Computed values

| formula | case | functional | remark | vertical level above valence band of orthorhombic Hf0.5Zr0.5O2 (charge +1 to 0) [eV] | E(q = 0, geometry of q = +1) − E(q = 0, relaxed geometry) [eV] | vertical level above valence band of orthorhombic Hf0.5Zr0.5O2 (charge 0 to +1) [eV] | E(q = +1, geometry of q = 0) − E(q = +1, relaxed geometry) [eV] | mass-weighted distortion ΔQ (+1/0) [amu^½ Å] |
|---|---|---|---|---|---|---|---|---|
| O vacancy near the o-Hf0.5Zr0.5O2(100)/a-SiO2 interface | 5.7 Å into the orthorhombic Hf0.5Zr0.5O2 from interface 2, at a site bonded to 2 Hf + 1 Zr | HSE06 | one site in one model; a metastable level; a nearby site is lower; a lower state of another sort isn't counted; this method missed its lab check; includes rebonding | 4.94 | 0.95 | 2.94 | 1.05 | 4.0 |